DFT results

1. NaPbCoH$_6$ (F$\bar{4}$3m): PBEsol Poisson's ratio (Hill average) 0.358, longitudinal speed of sound in a polycrystal 3.415 km/s, transverse speed of sound in a polycrystal 1.608 km/s, elastic Debye temperature 248.9 K
2. Cs$_2$NaFeF$_6$ (Fm$\bar{3}$m): PBEsol Poisson's ratio (Hill average) 0.282, longitudinal speed of sound in a polycrystal 3.819 km/s, transverse speed of sound in a polycrystal 2.105 km/s, elastic Debye temperature 274.8 K
3. KBaP (F$\bar{4}$3m): PBEsol Poisson's ratio (Hill average) 0.297, longitudinal speed of sound in a polycrystal 3.647 km/s, transverse speed of sound in a polycrystal 1.960 km/s, elastic Debye temperature 197.9 K
4. CoPt$_3$ (I4/mmm): r2SCAN Poisson's ratio (Hill average) 0.330, longitudinal speed of sound in a polycrystal 4.458 km/s, transverse speed of sound in a polycrystal 2.245 km/s, elastic Debye temperature 307.6 K
5. LiBa$_2$O$_6$Br (Fm$\bar{3}$m): LDA Poisson's ratio (Hill average) 0.258, longitudinal speed of sound in a polycrystal 5.599 km/s, transverse speed of sound in a polycrystal 3.199 km/s, elastic Debye temperature 455.9 K
6. CaMgAl$_4$ (F$\bar{4}$3m): r2SCAN Poisson's ratio (Hill average) 0.304, longitudinal speed of sound in a polycrystal 6.524 km/s, transverse speed of sound in a polycrystal 3.460 km/s, elastic Debye temperature 424.9 K
7. CoFePdNi (P2/m): PBEsol Poisson's ratio (Hill average) 0.292, longitudinal speed of sound in a polycrystal 5.980 km/s, transverse speed of sound in a polycrystal 3.243 km/s, elastic Debye temperature 472.3 K
8. CS$_2$ (P4$_2$/mnm): r2SCAN+D3(BJ) (remark: doubtful: two programs disagree under rVV10) Poisson's ratio (Hill average) 0.332
9. TaRuCu$_4$ (F$\bar{4}$3m): r2SCAN Poisson's ratio (Hill average) 0.336, longitudinal speed of sound in a polycrystal 5.291 km/s, transverse speed of sound in a polycrystal 2.629 km/s, elastic Debye temperature 378.1 K
10. Rb$_3$FeH$_6$ (Fm$\bar{3}$m): PBEsol (remark: doubtful) Poisson's ratio (Hill average) 0.282, transverse speed of sound in a polycrystal 1.917 km/s, elastic Debye temperature 256.0 K
11. Be$_4$RuGe (F$\bar{4}$3m): optPBE-vdW Poisson's ratio (Hill average) 0.314, longitudinal speed of sound in a polycrystal 6.429 km/s, transverse speed of sound in a polycrystal 3.350 km/s, elastic Debye temperature 521.1 K
12. TaCu (Pm-3m): PBEsol Poisson's ratio (Hill average) 0.410
13. Cr$_3$Ni (Pm$\bar{3}$n): PBEsol Poisson's ratio (Hill average) 0.309, longitudinal speed of sound in a polycrystal 7.258 km/s, transverse speed of sound in a polycrystal 3.817 km/s, elastic Debye temperature 572.5 K
14. Mg$_4$La$_4$CdHg$_3$In$_4$ (P$\bar{4}$3m): PBEsol Poisson's ratio (Hill average) 0.371, longitudinal speed of sound in a polycrystal 3.180 km/s, transverse speed of sound in a polycrystal 1.441 km/s, elastic Debye temperature 164.9 K
15. ZnS (P42/mnm): PBEsol Poisson's ratio (Hill average) 0.358, longitudinal speed of sound in a polycrystal 5.075 km/s, transverse speed of sound in a polycrystal 2.389 km/s, elastic Debye temperature 293.7 K; vs experiment: ZnS (phase not stated): Poisson's ratio = 0.29 (CVD), Debye temperature = 336 K (from elastic constants extrapolated to 0 K); ZnS (sphalerite, F-43m): longitudinal speed of sound = 5.31 km/s, transverse speed of sound = 2.56 km/s (mean value for mineral)
16. AgCu$_7$ (Fm$\bar{3}$m): WC Poisson's ratio (Hill average) 0.344, longitudinal speed of sound in a polycrystal 4.936 km/s, transverse speed of sound in a polycrystal 2.409 km/s, elastic Debye temperature 351.2 K
17. HfIr$_7$ (Fm$\bar{3}$m): r2SCAN Poisson's ratio (Hill average) 0.255, longitudinal speed of sound in a polycrystal 5.309 km/s, transverse speed of sound in a polycrystal 3.043 km/s, elastic Debye temperature 410.1 K
18. Si$_3$As$_4$ (P$\bar{4}$3m): r2SCAN Poisson's ratio (Hill average) 0.215, longitudinal speed of sound in a polycrystal 5.511 km/s, transverse speed of sound in a polycrystal 3.321 km/s, elastic Debye temperature 392.6 K
19. FeScSrBaO6 (F-43m): r2SCAN (remark: not the ground state) Poisson's ratio (Hill average) 0.246, longitudinal speed of sound in a polycrystal 7.216 km/s, transverse speed of sound in a polycrystal 4.186 km/s, elastic Debye temperature 598.6 K
20. SrGeF$_6$ (Fm$\bar{3}$m): HSE06 Poisson's ratio (Hill average) 0.326
21. C15 LaNi$_2$ (Fd$\bar{3}$m): optPBE-vdW Poisson's ratio (Hill average) 0.374, longitudinal speed of sound in a polycrystal 4.013 km/s, transverse speed of sound in a polycrystal 1.803 km/s, elastic Debye temperature 235.6 K
22. lacunar spinel Ti$_4$GaS$_8$: PBEsol Poisson's ratio (Hill average) 0.306, longitudinal speed of sound in a polycrystal 5.581 km/s, transverse speed of sound in a polycrystal 2.952 km/s, elastic Debye temperature 372.6 K
23. KYbBr3 (Pm-3m): r2SCAN Poisson's ratio (Hill average) 0.281, longitudinal speed of sound in a polycrystal 3.165 km/s, transverse speed of sound in a polycrystal 1.745 km/s, elastic Debye temperature 177.0 K
24. HfPd$_7$ (Fm$\bar{3}$m), at 3 GPa: optPBE-vdW Poisson's ratio (Hill average) 0.347, longitudinal speed of sound in a polycrystal 4.658 km/s, transverse speed of sound in a polycrystal 2.254 km/s, elastic Debye temperature 301.6 K